Calculated properties

Compound & Functional & Remark & Result \\
\hline
niobium silicon lanthanum oxide glass (Nb0.63Si0.24La0.13O2.25) & r2SCAN+rVV10 & a learned potential made the glass & harmonic phonon specific heat at 500 K 0.585 J/(g K); harmonic phonon specific heat at 600 K 0.609 J/(g K) \\
silicon aluminum oxide glass (Si0.82Al0.18O1.91) & r2SCAN+rVV10 & a learned potential made the glass & harmonic phonon specific heat at 500 K 0.976 J/(g K); harmonic phonon specific heat at 600 K 1.04 J/(g K) \\
amorphous Al90Si10 oxide & r2SCAN+rVV10 & a learned potential made the glass & harmonic phonon specific heat at 500 K 1.01 J/(g K); harmonic phonon specific heat at 600 K 1.07 J/(g K) \\
B0.663N0.337:H glass (11 at.% H, 1.821 g/cc) & r2SCAN+rVV10 & a learned potential made the glass & harmonic phonon specific heat at 100 K 0.211 J/(g K); harmonic phonon specific heat at 150 K 0.401 J/(g K); harmonic phonon specific heat at 200 K 0.608 J/(g K); harmonic phonon specific heat at 250 K 0.811 J/(g K); harmonic phonon specific heat at 300 K 0.999 J/(g K); harmonic phonon specific heat at 400 K 1.31 J/(g K) \\
amorphous Si70C17B13 at 2.314 g/cm³ & r2SCAN+rVV10 & a learned potential made the glass & harmonic phonon specific heat at 100 K 0.270 J/(g K); harmonic phonon specific heat at 150 K 0.452 J/(g K); harmonic phonon specific heat at 200 K 0.595 J/(g K); harmonic phonon specific heat at 250 K 0.702 J/(g K); harmonic phonon specific heat at 300 K 0.780 J/(g K); harmonic phonon specific heat at 400 K 0.883 J/(g K) \\
Te-As-Ge-Sb glass (17 at.% As, 15 at.% Ge and 5 at.% Sb, balance Te) & r2SCAN+rVV10 & a learned potential made the glass & harmonic phonon specific heat at 100 K 0.179 J/(g K); harmonic phonon specific heat at 150 K 0.202 J/(g K); harmonic phonon specific heat at 200 K 0.212 J/(g K); harmonic phonon specific heat at 250 K 0.217 J/(g K); harmonic phonon specific heat at 300 K 0.220 J/(g K); harmonic phonon specific heat at 400 K 0.223 J/(g K) \\
H-Si-N-O glass (30 at.% Si, 25 at.% N and 10 at.% O, balance H, 2.206 g/cc) & r2SCAN+rVV10 & a learned potential made the glass & harmonic phonon specific heat at 500 K 1.21 J/(g K); harmonic phonon specific heat at 600 K 1.32 J/(g K) \\
glassy W-Ni (29 at.% Ni, balance W) & r2SCAN & a learned potential made the glass; some cells are partly ordered & harmonic phonon specific heat at 100 K 0.113 J/(g K); harmonic phonon specific heat at 150 K 0.139 J/(g K); harmonic phonon specific heat at 200 K 0.151 J/(g K); harmonic phonon specific heat at 250 K 0.157 J/(g K); harmonic phonon specific heat at 300 K 0.160 J/(g K); harmonic phonon specific heat at 400 K 0.164 J/(g K) \\